Computed values

## stannite-type SnCoCu$_2$Se$_4$, 119Sn Mössbauer spectroscopy
r²SCAN results
Sn isomer shift relative to CaSnO$_3$ or SnO$_2$: 1.99 mm/s
Sn quadrupole splitting: -0.12 mm/s
EFG V$_{zz}$ (Sn): 1.49 ×10²¹ V/m²
asymmetry parameter η of the Sn EFG tensor: 0.06

## Cd$_3$Na$_5$F$_{12}$ (P-62m, #189)
HSE results
theoretical energy gap for one spin direction: 6.57 eV

## Re$_3$S$_4$Cl (P2$_1$/c, #14)
r²SCAN results
average Bader volume of Re: 13.3 Å^3
average Bader volume of S: 26.2 Å^3
average Bader volume of Cl: 29.1 Å^3

## AlTi2V2S8 (Imm2)
r²SCAN results
E$_{form}$: -1.41 eV/atom

## Sc3Co2In3 (Immm)
r²SCAN results
remark: metallic, and in good metals electrons carry most of the heat
B/G ratio: 1.57
longitudinal wave speed c$_L$: 4.82 km/s
transverse sound velocity: 2.83 km/s
average acoustic velocity: 3.14 km/s
T$_{Debye}$: 350 K
theoretical minimum κ$_L$: 0.82 W/mK

## PdZr$_3$Sc$_3$Te$_2$ (P-62m, #189)
r²SCAN results
unscreened Drude plasma energy: 2.94 eV
smallest eigenvalue of the unscreened plasma frequency tensor: 1.15 eV
lowest volume plasmon energy E$_p$: 15.81 eV
−ε′/ε″ (633 nm): 0.01
α$_s$ (opaque sample): 44 %
fraction of daylight transmitted by a 10-nm-thick film: 22 %

## Sn$_2$CuPd$_4$La (R-3m, #166)
r²SCAN results
Im ε$_{inter}$ at ħω = 3 eV: 8.6
Im ε$_{inter}$ at ħω = 5 eV: 6.3

## Mn$_3$K$_4$F$_{12}$ (I4$_1$/amd, #141)
r²SCAN with spin–orbit coupling results
magneto-crystalline anisotropy energy density K$_{MCA}$: -0.20 MJ/m³
magnetocrystalline anisotropy energy: -0.12 meV per magnetic atom

## Zn$_4$HfSr (P6/mmm, #191)
r²SCAN results
abs(C$_Q$) for Hf: 151 MHz
highest NQR transition frequency for Hf: 32.4 MHz
EFG V$_{zz}$ (Zn): 6.10 ×10²¹ V/m²
asymmetry parameter η of the Zn EFG tensor: 0.00
abs(C$_Q$) for Zn: 18.0 MHz
highest NQR transition frequency for Zn: 5.40 MHz

## C$_{26}$H$_{38}$Cl$_2$N$_2$O$_4$Ru$_2$ (P-1, #2)
r²SCAN+rVV10 results
C 2p orbital occupancy per atom: 2.7
DOS-weighted average of E − E$_{VBM}$ over occupied C 2p states: -5.93 eV
O 2p orbital occupancy per atom: 4.3
DOS-weighted average of E − E$_{VBM}$ over occupied O 2p states: -5.36 eV
Cl 3p orbital occupancy per atom: 5.6
DOS-weighted average of E − E$_{VBM}$ over occupied Cl 3p states: -2.38 eV

## MoScO$_2$ (C2/c, #15)
r²SCAN+U results
dE_g/dP: -10.4 meV/GPa
theoretical ∂E$_g$/∂(ln V): 1.42 eV
theoretical hydrostatic deformation potential of the lowest direct gap (dE/d ln V): 2.22 eV
logarithmic volume derivative of the magnetic moment: 0.56
bulk modulus −V(∂P/∂V): 137 GPa

## Al$_2$V$_3$ (C2/c, #15)
r²SCAN results
density of states at the Fermi level: 0.78 per eV per atom

## ZnIr$_3$Mg$_2$Y$_3$ (Amm2, #38)
r²SCAN results
C44: 41.9 GPa
C55: 53.3 GPa
C66: 51.9 GPa

## SnAlPd$_4$Y$_2$ (P-3m1, #164)
r²SCAN results
mean atoms-in-molecules (AIM) charge on Y: 1.78 e
mean atoms-in-molecules (AIM) charge on Pd: -1.26 e
mean atoms-in-molecules (AIM) charge on Al: 1.28 e
mean atoms-in-molecules (AIM) charge on Sn: 0.18 e

## ScNb2Ga2 (P4/mbm)
r²SCAN results
μ$_{0M}$: 0.10 T
spin polarization P at the Fermi energy: 8 %

## VNbCSe$_2$ (P3m1, #156)
r²SCAN+rVV10 results
abs(C$_Q$) for V: 2.21 MHz
highest NQR transition frequency for V: 0.473 MHz
EFG V$_{zz}$ (C): 0.35 ×10²¹ V/m²
asymmetry parameter η of the C EFG tensor: 0.00

## Ag$_4$CuCa$_5$ (P4/mmm, #123)
r²SCAN results
Im ε$_{inter}$ at ħω = 3 eV: 4.5
Im ε$_{inter}$ at ħω = 5 eV: 2.7

## RuCaO$_4$ (P-1, #2)
r²SCAN results
shear modulus: 40.4 GPa
Young's modulus (Y): 104 GPa
Poisson coefficient: 0.29
mass per unit volume: 4.45 g/cm3
bulk modulus −V(∂P/∂V): 80.2 GPa
universal elastic anisotropy index: 0.60

## Ir$_{12}$Zr$_4$B$_{15}$ (P-1, #2)
r²SCAN results
density of states at the Fermi level: 0.18 per eV per atom

## Ge$_3$BrCl$_5$ (C2/m, #12)
r²SCAN+rVV10 results
E$_{form}$: -0.82 eV/atom

## Au$_4$ScLa (P4/mmm, #123)
r²SCAN results
Au 5d orbital occupancy per atom: 9.6
normalized first moment of the occupied Au 5d projected density of states about E$_F$: -4.79 eV

## NpLi$_2$Rb$_2$Se$_4$ (C2/m, #12)
r²SCAN+rVV10 results
Rb 4p orbital occupancy per atom: 6.0
DOS-weighted average of E − E$_{VBM}$ over occupied Rb 4p states: -10.55 eV
Np 6d orbital occupancy per atom: 2.3
Np 5f orbital occupancy per atom: 3.9
DOS-weighted average of E − E$_{VBM}$ over occupied Np 5f states: -0.66 eV
Se 4p orbital occupancy per atom: 4.9

## Bi$_2$AgSbO$_6$ (R3, #146)
r²SCAN shifted to the HSE06 gap results
direct absorption onset at α = 1 μm⁻¹: 3.99 eV
theoretical energy difference ΔE (absorption onset minus band gap): 0.09 eV
direct absorption onset at α = 10 μm⁻¹: 4.04 eV
direct absorption coefficient at 589 nm: 0.00 per μm
ideal solar cell efficiency for a 0.5 μm thick absorber with direct absorption only: 0.0 %

## Y$_2$CeTl$_3$Se$_6$ (C2/m, #12)
r²SCAN+rVV10 results
magnetic moment at the Ce site: 1.01 Bohr magnetons